Calculated properties

When B on Si's site next to interstitial Mn in diamond cubic Si (space group Fd-3m) (charge 0, spin 2, about Cs symmetry) is calculated with DD-PBE0 on HSE06 geometries, the total boron spin population is 0.06 electrons, the total manganese spin population is 3.37 electrons and the total silicon spin population is 0.57 electrons.
When a V_B center in c-boron nitride (charge -2, spin 1/2, about C3v symmetry) is calculated with DD-PBE0 on HSE06 geometries, the total boron spin population is -0.01 electrons and the total nitrogen spin population is 1.01 electrons.